{"compound": "NiTeS", "space_group": "Pmn21", "method": "r2SCAN", "electron effective mass along a [m₀]": 0.56, "electron effective mass along b [m₀]": 0.87, "electron effective mass me* along the c direction [m₀]": 1.8}
{"compound": "NaH2PO2", "space_group": "C2/m", "method": "r2SCAN+rVV10", "electron effective mass along b [m₀]": 0.62, "electron m* at 5° relative to the a–b plane normal [m₀]": 1.1, "me* (5° from [100]) [m₀]": 5.5}
{"compound": "lithium lead iodide", "space_group": "P21/m", "method": "r2SCAN+rVV10", "electron effective mass along b [m₀]": 0.24, "electron m* at 7° relative to the a–b plane normal [m₀]": 0.76, "me* (7° from [100]) [m₀]": 3.1}
{"compound": "ZrCu2S3", "space_group": "P21/m", "method": "r2SCAN+rVV10", "electron effective mass along b [m₀]": 0.48, "effective mass mn* for electrons 16° away from the c axis [m₀]": 0.85, "me* (16° from a*) [m₀]": 7.2}
{"compound": "Np2LiRb3S6", "space_group": "C2/m", "method": "r2SCAN+rVV10", "electron effective mass along b [m₀]": 4.8, "electron effective mass along a [m₀]": 14}
{"compound": "FeNiMg6O8", "space_group": "Pmmm", "method": "r2SCAN+U", "electron effective mass along b [m₀]": 1.9, "electron effective mass along a [m₀]": 2.0, "electron effective mass me* along the c direction [m₀]": 6.9}
{"compound": "Fe2NiTlCl8", "space_group": "Cm", "method": "r2SCAN+U+rVV10", "electron effective mass along b [m₀]": 9.6, "electron effective mass along a [m₀]": 11}
{"compound": "PrYCu2O4", "space_group": "P-3m1", "method": "r2SCAN", "electron mass m* in the basal (ab) plane [m₀]": 0.72, "electron effective mass me* along the c direction [m₀]": 0.87}
{"compound": "C26H28N4O10", "space_group": "P-1", "method": "r2SCAN+rVV10", "electron effective mass along a [m₀]": 1.4}
{"compound": "C20H22Cl2CuN2O2", "space_group": "P-1", "method": "r2SCAN+rVV10", "effective mass of electrons in the [1−11] direction [m₀]": 5.0}
{"compound": "Li3Sm2DyTe6", "space_group": "C2/m", "method": "r2SCAN+rVV10", "electron effective mass along a [m₀]": 0.36, "electron effective mass along b [m₀]": 0.36, "electron effective mass perpendicular to the ab plane [m₀]": 0.46}
{"compound": "C6H14Mo2N2O8S4Zn", "space_group": "P21", "method": "r2SCAN+rVV10", "electron effective mass along a [m₀]": 25}